First-principles data

Formula & Space group & Case & Functional & Remark & Result \\
\hline
cubic iron (Fe) & No. 225 & (0 0 1) slab, 7.3 Å thick film & WC & - & magnetization M 1.5 μB per atom \\
TlAlPAs & P3m1 & - & DFT-r2SCAN & doubtful: the gap is so narrow that the bands may be crossed or inverted & calculated lowest direct bandgap 0.102 eV \\